Simulation summary

[LAK] As1 H1 Sr1 (P2₁/m), under biaxial strain of +1.6% in the (010) plane: energy relative to the unstrained cell = 2.385 meV/atom, mean in-plane stress, positive in tension = 1.019 GPa
[DFT (r2SCAN)] GeSi9C2 (Pmm2): density of states within about 0.4 eV of the Fermi level = 0.043 states/eV per atom
[PBEsol+D3] F3 H2 P1 (Cmcm), under 1.5 GPa pressure (remark: without LO-TO splitting): top optical phonon = 2567 cm-1
[PET-OMat-S (machine-learned potential)] Hf2RhCu3 (P4mm), at 8 GPa: volume = 14.7 Å³/atom
[DFT (r2SCAN)] Al2 Cu1 Ni3 Ti2 (P4̄m2): energy of formation = -0.57 eV/atom
[DFT (PBEsol)] Li1 Rh2 Zr1 (P4/mmm) (remark: without LO-TO splitting): top optical phonon = 456 cm-1
[mBJ] Al1 In1 N4 Sc2 (P4mm): mean electron mass = 0.41 m_e
[DFT (r2SCAN)] Ba4Tl3InBi4 (Cm) (remark: without LO-TO splitting): top optical phonon = 112 cm-1
[AK13] Nb1 O10 P2 Sb1 (P4mm): mean electron mass = 0.39 m_e
[hybrid DFT (HSE06)] Ta4Nb2Mo3W3 (I4/mmm): calculated band gap = 0.00 eV
[hybrid DFT (HSE06)] Mg3Er (Fm-3m) (remark: doubtful): volume = 24.2 Å³/atom
[DFT (r2SCAN)] Ge1 Pb2 S1 Se2 (Imm2): density = 7.018 g/cm³, mean distance to the nearest neighbour = 2.798 Å, lattice constant a = 4.149 Å, lattice constant b = 5.930 Å, lattice constant c = 13.02 Å, mean distance from the Ge site to its 6 nearest neighbours = 2.901 Å
[BEEF-vdW] Al2 As1 Ga1 In2 P4 (Imm2): calculated band gap = 1.15 eV
[DFT (PBEsol)] Al1 Ga1 Mg1 Se2 Te2 (C2): lowest optical phonon at the zone centre (negative if imaginary) = 57.15 cm⁻¹, mean electronic relative permittivity = 7.410, long-wavelength refractive index (mean over directions) = 2.722
[DFT (r2SCAN)] GaAl2P2Sb (Imm2): mean electron mass = 0.20 m_e
[r2SCAN+D4] O3 Sr1 (Aea2), +1.5% shear, axes [100] and [010]: energy relative to the unstrained cell = 0.326 meV/atom, shear stress = 0.493 GPa
[DD-r2SCANH] H1 I2 K1 (C2/c): calculated band gap = 6.04 eV
[DFT (r2SCAN)] orthorhombic LaYO3 (Pnma), at 9 GPa: lowest optical phonon at the zone centre (negative if imaginary) = 74.56 cm⁻¹, mean electronic relative permittivity = 4.295, long-wavelength refractive index (mean over directions) = 2.072
[MACE-MPA-0 (machine-learned potential)] CdZn3O4 (P-4m2): bulk modulus = 115 GPa
[DFT (r2SCAN)] Pb5 S2 Se3 (Immm) (remark: doubtful): hole mass (harmonic mean over directions) = 0.141 m_e
[DFT (PBEsol)] Ca2 Cu1 Mo1 N2 (Pmmm) (remark: doubtful: two programs disagree under PBEsol): net moment = 0.29 μB/atom
[hybrid DFT (HSE06)] Al1 Ti1 Zn2 (P4/mmm): bulk modulus = 109 GPa
[optB88-vdW] Al2 As3 Ga2 Sb1 (C2): calculated smallest direct gap = 0.757 eV
[DFT (PBEsol)] Cd1 S2 Zn1 (R3m), +1.5% shear, axes [0001] and [112̄0]: energy relative to the unstrained cell = 0.299 meV/atom, shear stress = 0.293 GPa
[RPA@r2SCAN] C6 Ge1 Si5 (R3): energy of formation = -0.23 eV/atom
[DFT (PBEsol)] Al1 Zr3 (Pmm2): energy of formation = -0.19 eV/atom
[MACE-MPA-0 (machine-learned potential)] Ag2 Li2 P2 Sr1 (R3̄m): energy of formation = -0.57 eV/atom
[DFT (r2SCAN)] Ca3 O8 Sn2 Sr1 (Pm): mean electron mass = 0.38 m_e
[DFT (PBEsol)] F4 La1 Lu3 O4 (Imm2): static permittivity = 23.7
[PET-OMat-S (machine-learned potential)] S3 Se1 Sr4 (Cmmm): elastic Debye temperature = 304.5 K
[DFT (r2SCAN)] As5 Ga6 In1 Sb2 (Imm2), under biaxial strain of -1% in the (001) plane: lowest optical phonon at the zone centre (negative if imaginary) = 33.61 cm⁻¹
[hybrid DFT (HSE06)] Mg1 Pd2 Sc3 (P4/mmm): density of states within about 0.2 eV of the Fermi level = 0.553 states/eV per atom